Mo4Nb2TaW4 (space group C2/m, No. 12) was studied in r2SCAN+rVV10 (remark: doubtful: it includes the strain energy of another functional's geometry), where its mixing energy relative to TaNb2W8 and TaNb2Mo8 in the C2/m structure equals -10.12 meV per atom.